Compound  System  Theory  Remark  E<sub>seg</sub> relative to a substitutional site in bulk TiN (negative if bound) [eV]
Si_Ti substitutional defect at the Σ5 (310)[001] STGB in B1-type TiN  solute swapped for a Ti atom 2.1 Å from the plane of the boundary, one per 0.57 nm² of boundary area  r²SCAN  not checked against measurements  -0.46